First-principles data

Crystal & Space group & Case & Functional & Remark & Result \\
\hline
AlN & - & C(N)-Mg(Al) complex, charge +1, spin 1/2, about C1 symmetry, nucleus: Al with 4 N at 1.87 to 1.96 Å, 2.91 Å from the atom with the most spin & r²SCAN on HSE06 geometries & this charge is never the stable one & quadrupole coupling constant CQ(²⁷Al) 8.17 MHz; N↑ − N↓ in the atom's Voronoi cell 0.017 electrons \\
alpha-Al₂O₃ & R3̄c & point defect Nb(Al), charge -1, spin 3/2, about C3 symmetry, nucleus: Al with 6 O at 1.84 to 2.01 Å, 3.52 Å from the atom with the most spin, mean of 3 alike & HSE06 & - & quadrupole coupling constant CQ(²⁷Al) -7.15 MHz; quadrupolar asymmetry parameter ηQ 0.25; N↑ − N↓ in the atom's Voronoi cell 0.005 electrons; net s-electron spin within the atom's projector augmented-wave sphere 0.002 electrons; l = 1 component of the spin population in the atom's PAW sphere 0.002 electrons; d-projected spin magnetization within the atom's PAW sphere 0.001 electrons \\